Computed values

compound, space group, theory, result
triclinic C18H17ClO2S, P-1, r2SCAN with spin–orbit coupling, magnitude of the valence-band spin splitting 0.00 meV; coefficient α of the SOC-induced valence-band spin splitting 0.00 eV Å; magnitude of the conduction-band spin splitting 0.00 meV; spin-splitting coefficient α_CB 0.00 eV Å
monoclinic C3H4CdIN3S, P21/c, r2SCAN with spin–orbit coupling, magnitude of the valence-band spin splitting 0.00 meV; coefficient α of the SOC-induced valence-band spin splitting 0.00 eV Å; magnitude of the conduction-band spin splitting 0.00 meV; spin-splitting coefficient α_CB 0.00 eV Å
Ag5GeO4, P21/c, r2SCAN with spin–orbit coupling, magnitude of the valence-band spin splitting 0.00 meV; coefficient α of the SOC-induced valence-band spin splitting 0.00 eV Å; magnitude of the conduction-band spin splitting 0.00 meV; spin-splitting coefficient α_CB 0.00 eV Å
cubic LaOF, F-43m, r2SCAN with spin–orbit coupling, magnitude of the valence-band spin splitting 0.00 meV; magnitude of the conduction-band spin splitting 17 meV
monoclinic KNa2Tl3Cl6, C2/m, r2SCAN with spin–orbit coupling, magnitude of the valence-band spin splitting 0.00 meV; coefficient α of the SOC-induced valence-band spin splitting 0.00 eV Å; magnitude of the conduction-band spin splitting 0.00 meV; spin-splitting coefficient α_CB 0.00 eV Å
orthorhombic Mg2AlO2(BO3), Pbam, r2SCAN with spin–orbit coupling, magnitude of the valence-band spin splitting 0.00 meV; coefficient α of the SOC-induced valence-band spin splitting 0.00 eV Å; magnitude of the conduction-band spin splitting 0.00 meV; spin-splitting coefficient α_CB 0.00 eV Å
tetragonal Ag4HfTe4, I-42m, r2SCAN with spin–orbit coupling, magnitude of the valence-band spin splitting 160 meV; coefficient α of the SOC-induced valence-band spin splitting 1.1 eV Å; magnitude of the conduction-band spin splitting 43 meV
C7H9AuCl2N, C2/m, r2SCAN with spin–orbit coupling, magnitude of the valence-band spin splitting 0.00 meV; coefficient α of the SOC-induced valence-band spin splitting 0.00 eV Å; magnitude of the conduction-band spin splitting 0.00 meV; spin-splitting coefficient α_CB 0.00 eV Å
trigonal RbTlCdCl6, P312, r2SCAN with spin–orbit coupling, magnitude of the valence-band spin splitting 19 meV; coefficient α of the SOC-induced valence-band spin splitting 0.07 eV Å; magnitude of the conduction-band spin splitting 0.00 meV
monoclinic BiBrCl2, Cm, r2SCAN with spin–orbit coupling, magnitude of the valence-band spin splitting 59 meV; magnitude of the conduction-band spin splitting 46 meV; spin-splitting coefficient α_CB 0.23 eV Å
trigonal CsRbNaAs, P-3m1, r2SCAN with spin–orbit coupling, magnitude of the valence-band spin splitting 0.00 meV; coefficient α of the SOC-induced valence-band spin splitting 0.00 eV Å; magnitude of the conduction-band spin splitting 0.00 meV; spin-splitting coefficient α_CB 0.00 eV Å
monoclinic Na2Cd2PoO6, C2/m, r2SCAN with spin–orbit coupling, magnitude of the valence-band spin splitting 0.00 meV; coefficient α of the SOC-induced valence-band spin splitting 0.00 eV Å; magnitude of the conduction-band spin splitting 0.00 meV; spin-splitting coefficient α_CB 0.00 eV Å
monoclinic HgPdSe2, C2/m, r2SCAN with spin–orbit coupling, magnitude of the valence-band spin splitting 0.00 meV; coefficient α of the SOC-induced valence-band spin splitting 0.00 eV Å; magnitude of the conduction-band spin splitting 0.00 meV; spin-splitting coefficient α_CB 0.00 eV Å
C12H18O5, P-1, r2SCAN with spin–orbit coupling, magnitude of the valence-band spin splitting 0.00 meV; coefficient α of the SOC-induced valence-band spin splitting 0.00 eV Å; magnitude of the conduction-band spin splitting 0.00 meV; spin-splitting coefficient α_CB 0.00 eV Å
monoclinic CuPO4, P21/c, r2SCAN with spin–orbit coupling, magnitude of the valence-band spin splitting 0.00 meV; coefficient α of the SOC-induced valence-band spin splitting 0.00 eV Å; magnitude of the conduction-band spin splitting 0.00 meV; spin-splitting coefficient α_CB 0.00 eV Å
NaSc(SO4)2, C2/m, r2SCAN with spin–orbit coupling, magnitude of the valence-band spin splitting 0.00 meV; coefficient α of the SOC-induced valence-band spin splitting 0.00 eV Å; magnitude of the conduction-band spin splitting 0.00 meV; spin-splitting coefficient α_CB 0.00 eV Å
triclinic AcNpO4(OH)2, P-1, r2SCAN with spin–orbit coupling, magnitude of the valence-band spin splitting 0.00 meV; coefficient α of the SOC-induced valence-band spin splitting 0.00 eV Å; magnitude of the conduction-band spin splitting 0.00 meV; spin-splitting coefficient α_CB 0.00 eV Å
trigonal NaPbScF6, P-31c, r2SCAN with spin–orbit coupling, magnitude of the valence-band spin splitting 0.00 meV; coefficient α of the SOC-induced valence-band spin splitting 0.00 eV Å; magnitude of the conduction-band spin splitting 0.00 meV; spin-splitting coefficient α_CB 0.00 eV Å
tetragonal RbYSe4, P4/nbm, r2SCAN with spin–orbit coupling, magnitude of the valence-band spin splitting 0.00 meV; coefficient α of the SOC-induced valence-band spin splitting 0.00 eV Å; magnitude of the conduction-band spin splitting 0.00 meV; spin-splitting coefficient α_CB 0.00 eV Å
monoclinic BaAg2Se2, C2/c, r2SCAN with spin–orbit coupling, magnitude of the valence-band spin splitting 0.00 meV; coefficient α of the SOC-induced valence-band spin splitting 0.00 eV Å; magnitude of the conduction-band spin splitting 0.00 meV; spin-splitting coefficient α_CB 0.00 eV Å
rhombohedral Li2TlNpO6, R3, r2SCAN with spin–orbit coupling, magnitude of the valence-band spin splitting 36 meV; coefficient α of the SOC-induced valence-band spin splitting 0.17 eV Å; magnitude of the conduction-band spin splitting 22 meV; spin-splitting coefficient α_CB 0.09 eV Å
triclinic C28H46Li2N4, P-1, r2SCAN with spin–orbit coupling, magnitude of the valence-band spin splitting 0.00 meV; coefficient α of the SOC-induced valence-band spin splitting 0.00 eV Å; magnitude of the conduction-band spin splitting 0.00 meV; spin-splitting coefficient α_CB 0.00 eV Å
C13H19ClGeN2, P-1, r2SCAN with spin–orbit coupling, magnitude of the valence-band spin splitting 0.00 meV; coefficient α of the SOC-induced valence-band spin splitting 0.00 eV Å; magnitude of the conduction-band spin splitting 0.00 meV; spin-splitting coefficient α_CB 0.00 eV Å
triclinic C8H14Cl2N10, P-1, r2SCAN with spin–orbit coupling, magnitude of the valence-band spin splitting 0.00 meV; coefficient α of the SOC-induced valence-band spin splitting 0.00 eV Å; magnitude of the conduction-band spin splitting 0.00 meV; spin-splitting coefficient α_CB 0.00 eV Å